## (11-23)-oriented CsZrTe2 surface (R-3m, rhombohedral)
r2SCAN+rVV10 results
γ_surf: 0.39 J/m2

## Pt2OS (P-4m2)
hybrid DFT (HSE06) results
E_f: -0.52 eV per atom

## Cu2MoO4 (R-3)
r2SCAN+U results
E_f: -1.28 eV per atom

## NaTi3ReRu2AlBi (I-4m2, tetragonal)
DFT (r2SCAN) results
remark: with spin-orbit coupling
energy relative to the most stable decomposition products: 72 meV atom⁻¹

## (001)-oriented Rb2Na4Ba6Sr3Te12 surface (P4/mmm, tetragonal)
r2SCAN+rVV10 results
remark: from the mean of two faces 1.6 eV apart
electron affinity at the semilocal level: 1.79 eV
depth of the valence band maximum below the vacuum level in semilocal DFT: 3.65 eV

## Ga2Al7 (Immm, orthorhombic)
DFT (r2SCAN) results
calculated bandgap energy: 0.00 eV

## (20-1)-oriented La3RhC4 surface (C2/m, monoclinic)
r2SCAN+rVV10 results
vacuum work function: 3.00 eV

## CaAl2SiO6 (P21/c, monoclinic)
DFT (r2SCAN) results
E_f: -3.29 eV per atom
experiment: CaAl2SiO6 (pyroxene, C2/c): formation enthalpy -3280.3 kJ/mol (298.15 K)

## Ti2VCN2 (I4/mmm)
DFT (r2SCAN) results
modulus of elasticity in shear: 208 GPa
Young modulus: 500 GPa

## boron sulfide (B2S3) (P-62c, hexagonal)
optB86b-vdW results
density ρ: 1.84 g/cc
experiment: B2S3 (amorphous, vitreous): density 1.55 g/cm³

## Mo5ReAsTe7 (P1), slab: large
RPBE results
H adsorption energy (RPBE): -0.29 eV
Cl adsorption energy (RPBE): -0.72 eV
ΔE_H* − ΔE_Cl* (RPBE): 0.43 eV

## AgRh2Te4 (C2/m, monoclinic)
r2SCAN+rVV10 results
E_f: -0.34 eV per atom